[r2SCAN+rVV10] Si5C58H37 glass (at.%, ρ = 2.459 g/cm³) (remark: a learned potential made the glass; the glass is under strong stress): P = 19.3 GPa
[r2SCAN+rVV10] Si62B16H22 glass (at.%, ρ = 1.981 g/cm³) (remark: a learned potential made the glass): P = -1.8 GPa